Relaxed structures from a DFT study of a recoiling N atom in BN; hexagonal BN structure, bonded to 3 B, 192-atom cell at 0 K, at r2SCAN+rVV10's lattice, 33° from pointing at a bonded neighbour, on a line that passes 0.1 Å from the N atom 2.5 Å ahead

They can include metastable forms, forms that only their symmetry keeps from distorting, and reference structures, such as a clean host or a free molecule. Many lattices were held, and may come from another functional. Learned potentials proposed many of the starting structures, and made any amorphous part.

A supercell after a recoil (96 B and 96 N atoms), relaxed in r2SCAN:
192
Lattice="0 0 12.9958 7.4954 8.6549 6.4979 -7.4954 8.6549 6.4979" pbc="T T T"
B 0.05 1.504 1.573
N 1.291 3.756 4.265
B 1.296 5.209 4.573
N 0.041 5.888 4.715
N 2.548 5.882 4.734
B -1.198 5.155 4.83
B -2.416 2.989 4.914
N -1.187 3.708 4.949
B -3.695 5.142 4.889
B 3.784 5.132 4.866
N -4.946 5.861 4.897
N -2.448 5.868 4.86
N 5.036 5.861 4.892
B 2.454 2.981 4.962
B 0.134 3.124 5.021
N 1.261 3.413 5.872
N -3.697 5.11 8.132
B -4.947 5.83 8.115
B -2.446 5.83 8.144
N -4.947 7.273 8.1
N -2.448 7.273 8.119
N 5.046 7.274 8.143
B -6.197 7.994 8.095
B -3.697 7.994 8.099
B -1.198 7.994 8.129
B 3.796 7.995 8.147
B 6.295 7.993 8.115
N -6.197 9.437 8.076
N -3.698 9.437 8.087
N -1.2 9.437 8.115
N 1.299 9.438 8.135
N 3.797 9.438 8.13
N 6.295 9.437 8.099
B -4.947 10.159 8.073
B -2.449 10.158 8.099
B 0.048 10.158 8.124
B 2.547 10.159 8.129
B 5.046 10.159 8.108
B 0.051 1.507 8.226
N -2.448 2.946 8.176
B -1.196 3.667 8.219
N -1.198 5.11 8.19
N 3.796 5.11 8.203
B 0.054 5.831 8.214
B 2.545 5.83 8.223
B 5.043 5.83 8.158
N 0.05 7.275 8.161
N 2.548 7.275 8.174
B 1.299 7.995 8.157
N 0.048 2.945 8.285
B 1.301 3.672 8.255
N 1.299 5.117 8.289
B -4.958 7.308 11.318
B -2.46 7.315 11.35
N -6.226 8.022 11.295
N -3.719 8.03 11.313
N 6.321 8.041 11.345
B -6.279 9.447 11.283
B -3.756 9.473 11.303
B 6.402 9.47 11.34
N -5.041 10.162 11.264
N 0.046 1.541 11.403
B -2.451 2.985 11.392
B 0.046 2.986 11.4
B 2.544 2.986 11.399
N -1.203 3.709 11.395
N 1.296 3.71 11.405
B -3.703 5.149 11.369
B -1.203 5.153 11.385
B 1.296 5.154 11.394
B 3.796 5.153 11.392
N -4.956 5.867 11.352
N -2.456 5.873 11.37
N 0.046 5.877 11.39
N 2.549 5.878 11.396
N 5.05 5.876 11.383
B 0.044 7.32 11.378
B 2.553 7.32 11.384
B 5.056 7.318 11.37
N -1.211 8.038 11.361
N 1.302 8.039 11.382
N 3.816 8.041 11.375
B -1.223 9.482 11.366
B 1.309 9.48 11.378
B 3.847 9.479 11.374
N -2.49 10.193 11.362
N 0.045 10.195 11.377
N 2.581 10.194 11.379
N 5.143 10.194 11.374
B -2.488 11.641 11.417
B 0.04 11.637 11.386
B 2.561 11.636 11.383
N -1.217 12.352 11.403
N 1.302 12.352 11.385
N 3.816 12.351 11.391
B -1.209 13.794 11.404
B 1.297 13.795 11.395
N 0.045 14.516 11.402
N -3.734 12.354 11.47
N 0.048 2.945 14.545
N 2.549 2.945 14.546
B 1.299 3.664 14.55
N -2.449 2.946 14.595
B -1.199 3.667 14.57
N -3.699 5.11 14.603
N -1.2 5.11 14.573
N 1.299 5.111 14.554
N 3.797 5.11 14.576
B -4.948 5.832 14.613
B -2.45 5.832 14.591
B 0.049 5.832 14.56
B 2.55 5.831 14.564
B 5.046 5.831 14.596
N -4.948 7.275 14.626
N -2.449 7.274 14.598
N 0.049 7.275 14.566
N 2.549 7.275 14.569
N 5.047 7.275 14.603
B -6.196 7.998 14.648
B -3.698 7.997 14.63
B -1.2 7.996 14.59
B 1.299 7.996 14.573
B 3.798 7.996 14.596
B 6.296 7.996 14.635
N -1.2 9.438 14.61
N 1.299 9.438 14.589
N 3.798 9.438 14.615
B 0.049 10.159 14.605
B 2.548 10.159 14.608
N 0.05 11.601 14.62
N 2.548 11.601 14.621
B -1.201 12.322 14.643
B 1.298 12.322 14.618
B 3.798 12.322 14.642
N -1.201 13.765 14.641
N 1.298 13.765 14.618
B 0.048 14.485 14.62
N 0.049 15.928 14.611
N -6.196 9.439 14.696
N -3.697 9.438 14.666
N 6.297 9.438 14.671
B -4.945 10.162 14.721
B -2.449 10.159 14.651
B 5.047 10.16 14.658
N -2.448 11.601 14.675
B -3.699 12.321 14.719
N -4.942 11.6 14.789
B 0.044 7.326 17.801
B 2.548 7.319 17.813
N 1.296 8.04 17.817
B 0.046 15.934 17.83
B -4.95 7.306 17.893
B -2.452 7.312 17.864
B 5.041 7.305 17.881
N -6.2 8.028 17.9
N -3.702 8.03 17.887
N -1.206 8.039 17.859
N 3.796 8.035 17.873
N 6.291 8.028 17.893
B -6.201 9.473 17.9
B -3.705 9.474 17.894
B -1.206 9.479 17.879
B 1.295 9.479 17.862
B 3.795 9.476 17.885
B 6.293 9.472 17.896
N -4.952 10.197 17.902
N -2.456 10.197 17.893
N 0.045 10.198 17.877
N 2.546 10.197 17.88
N 5.045 10.197 17.896
B -2.457 11.638 17.891
B 0.044 11.637 17.882
B 2.547 11.638 17.881
N -3.702 12.365 17.893
N -1.206 12.357 17.886
N 1.296 12.356 17.878
N 3.794 12.361 17.882
B -1.206 13.794 17.877
B 1.297 13.793 17.863
N 0.045 14.508 17.858
N -2.449 11.601 21.09
N 0.049 11.601 21.114
N 2.547 11.602 21.117
B -3.699 12.32 21.071
B -1.201 12.322 21.104
B 1.297 12.322 21.115
B 3.797 12.322 21.104
N -1.2 13.766 21.102
N 1.298 13.766 21.11
B 0.049 14.487 21.112
N 0.05 15.93 21.123
B 0.045 15.96 24.396

A supercell after a recoil (96 B and 96 N atoms), relaxed in r2SCAN:
192
Lattice="0 0 12.9958 7.4954 8.6549 6.4979 -7.4954 8.6549 6.4979" pbc="T T T"
B 0.049 1.504 1.556
N 1.294 3.676 4.079
B -2.421 2.994 4.873
B 2.482 3.016 4.891
B 0.137 3.085 4.881
N -1.185 3.69 4.872
B -3.697 5.143 4.876
B -1.198 5.148 4.869
B 1.291 5.08 4.865
B 3.795 5.142 4.893
N 2.547 5.85 4.882
N -4.947 5.864 4.88
N -2.452 5.862 4.872
N 0.041 5.856 4.866
N 5.048 5.865 4.897
N 1.283 3.664 5.69
N -3.699 5.108 8.13
B -4.948 5.828 8.119
B -2.449 5.828 8.139
N -4.948 7.271 8.109
N -2.45 7.271 8.125
N 5.046 7.272 8.142
B -6.197 7.993 8.099
B -3.698 7.993 8.105
B -1.199 7.991 8.132
B 3.795 7.992 8.142
B 6.295 7.992 8.116
N -6.197 9.436 8.072
N -3.699 9.435 8.087
N -1.2 9.434 8.119
N 1.298 9.435 8.138
N 3.797 9.435 8.128
N 6.296 9.435 8.097
B -4.947 10.159 8.055
B -2.449 10.156 8.098
B 0.048 10.155 8.126
B 2.547 10.155 8.128
B 5.045 10.157 8.101
B 0.05 1.504 8.194
N -2.45 2.944 8.155
N 0.048 2.944 8.238
N 2.549 2.943 8.241
B -1.199 3.665 8.188
B 1.299 3.667 8.239
N -1.2 5.108 8.172
N 1.299 5.11 8.247
N 3.797 5.108 8.184
B 0.051 5.828 8.191
B 2.547 5.828 8.196
B 5.044 5.828 8.151
N 0.049 7.271 8.16
N 2.548 7.272 8.168
B 1.298 7.992 8.153
N 0.046 1.542 11.38
B -2.454 2.983 11.381
B 0.045 2.986 11.379
B 2.546 2.986 11.375
N -1.206 3.708 11.379
N 1.296 3.709 11.377
B -3.705 5.151 11.378
B -1.205 5.152 11.379
B 1.296 5.152 11.377
B 3.797 5.153 11.374
N -4.959 5.877 11.376
N -2.458 5.875 11.378
N 0.046 5.875 11.378
N 2.549 5.876 11.376
N 5.052 5.88 11.374
B -4.958 7.32 11.375
B -2.46 7.317 11.377
B 0.045 7.317 11.378
B 2.551 7.317 11.376
B 5.053 7.321 11.373
N -6.226 8.05 11.373
N -3.719 8.04 11.377
N -1.21 8.037 11.379
N 1.302 8.037 11.378
N 3.812 8.041 11.374
N 6.321 8.055 11.372
B -6.247 9.477 11.375
B -3.741 9.482 11.381
B -1.217 9.48 11.382
B 1.306 9.478 11.379
B 3.83 9.477 11.374
B 6.355 9.478 11.372
N -5.025 10.19 11.38
N -2.479 10.195 11.385
N 0.047 10.194 11.382
N 2.573 10.194 11.376
N 5.12 10.197 11.372
B -2.473 11.643 11.391
B 0.045 11.637 11.384
B 2.56 11.637 11.376
N -3.71 12.359 11.397
N -1.207 12.354 11.39
N 1.304 12.353 11.38
N 3.813 12.353 11.373
B -1.202 13.797 11.391
B 1.299 13.798 11.381
N 0.05 14.519 11.386
N 0.048 2.944 14.509
N 2.549 2.943 14.507
B 1.299 3.667 14.51
N 1.299 5.111 14.506
N -2.45 2.944 14.588
B -1.199 3.665 14.556
N -3.699 5.107 14.608
N -1.2 5.108 14.57
N 3.797 5.108 14.571
B -4.948 5.828 14.62
B -2.449 5.828 14.599
B 0.051 5.829 14.555
B 2.547 5.829 14.557
B 5.044 5.828 14.601
N -4.949 7.271 14.628
N -2.45 7.271 14.61
N 0.049 7.272 14.583
N 2.548 7.272 14.582
N 5.046 7.272 14.608
B -6.197 7.993 14.643
B -3.699 7.993 14.631
B -1.2 7.992 14.607
B 1.298 7.993 14.592
B 3.795 7.992 14.607
B 6.295 7.992 14.632
N -1.2 9.435 14.622
N 1.298 9.436 14.606
N 3.797 9.435 14.618
N 6.296 9.436 14.649
B -2.449 10.156 14.645
B 0.048 10.156 14.617
B 2.547 10.156 14.616
B 5.045 10.157 14.644
N 0.048 11.599 14.623
N 2.547 11.599 14.621
B -1.201 12.319 14.638
B 1.297 12.319 14.621
B 3.796 12.32 14.633
N -1.201 13.763 14.639
N 1.297 13.763 14.621
B 0.047 14.483 14.623
N 0.049 15.927 14.617
N -6.197 9.436 14.672
N -3.699 9.435 14.652
B -4.947 10.159 14.688
N -2.449 11.599 14.66
B -3.699 12.319 14.691
B -4.948 7.308 17.876
B -2.45 7.307 17.87
B 0.048 7.292 17.87
B 2.541 7.286 17.88
B 5.043 7.305 17.887
N -6.198 8.03 17.879
N -3.7 8.03 17.873
N -1.202 8.025 17.87
N 1.295 8.023 17.875
N 3.792 8.022 17.884
N 6.293 8.03 17.885
B -6.2 9.474 17.876
B -3.701 9.473 17.873
B -1.202 9.467 17.873
B 1.295 9.463 17.876
B 3.792 9.465 17.881
B 6.293 9.473 17.882
N -4.95 10.197 17.873
N -2.451 10.194 17.873
N 0.047 10.192 17.875
N 2.544 10.191 17.879
N 5.041 10.194 17.882
B -2.453 11.636 17.872
B 0.046 11.633 17.877
B 2.545 11.633 17.879
N -3.699 12.365 17.872
N -1.203 12.359 17.875
N 1.295 12.358 17.878
N 3.791 12.362 17.878
B -1.203 13.799 17.873
B 1.296 13.797 17.874
N 0.046 14.521 17.872
B 0.048 15.95 17.871
N -2.449 11.598 21.085
N 0.048 11.598 21.118
N 2.547 11.598 21.117
B -3.699 12.32 21.056
B -1.201 12.319 21.107
B 1.297 12.319 21.119
B 3.796 12.32 21.103
N -1.201 13.762 21.108
N 1.297 13.762 21.117
B 0.048 14.483 21.119
N 0.049 15.927 21.123
B 0.047 15.963 24.38
